DFT results

hydroxylated monoclinic HfO₂ (1̄11) facet with 2.3 terminal OH and 2.3 μ-OH groups per nm², surface O atom (bonded to H and Hf, and to Si of the adsorbate; 0.2 Å above the adsorbate-free surface's top heavy atom) beside intact adsorbed SiMe2Cl2, at a coverage of 0.76/nm²; HSE06 ΔSCF on r2SCAN+rVV10 geometries (remark: its lab check passed, but had no case like this; partly dissociated, with a bond stretched by over 18%; at best metastable, as a reacted form is lower); BE(O 1s) relative to E_vac of the surface prior to adsorption (single-line experimental calibration): 538.01 eV; O 1s CLS relative to the substrate component: 2.82 eV